{"formula": "fully H-covered Si(111) surface (one terminal H per first-layer Si)", "case": "band of the Mo-Cl stretch of Cl bonded to Mo (mixed with the skeletal bend at Mo bonded to Cl, two O and Si; one mode per cell) at the reacting site after the step Si-H* + MoO2Cl2 → Si-MoO2Cl* + HCl, 1.2 nm² cell", "xc": "r²SCAN+rVV10", "remark": "the product may have lower forms", "mean length of the bonds involved in the stretch [angstrom]": 2.257, "Cartesian force constant of the bonded pair projected onto the bond axis [eV/Å²]": 16.2, "fraction of the band's vibrational character from the assigned motion [%]": 77}
{"formula": "β-Si3N4(0001) with 6.0 NH2/nm² and 6.0 NH/nm²", "case": "band of the antisymmetric N-H stretch of hydrogen-bonded NH2 bonded to Si (one mode per cell) at the reacting site after the step Mo(CO)6 → Mo(CO)5* + CO, 1.5 nm² cell", "xc": "DFT (PBEsol)", "remark": "the product may have lower forms", "mean length of the bonds involved in the stretch [angstrom]": 1.022}
{"formula": "alpha-cristobalite SiO2 (101) surface carrying 4.9 × 10¹⁴ single silanols/cm²", "case": "band of the symmetric C-H stretch of CH3 bonded to C (2 modes per cell) at the reacting site after the step O-H* + Hf(MeCp)2Me(OMe) → O-Hf(MeCp)2(OMe)* + CH4, 1.6 nm² cell", "xc": "rev-vdW-DF2", "remark": "the product may have lower forms", "mean length of the bonds involved in the stretch [angstrom]": 1.103}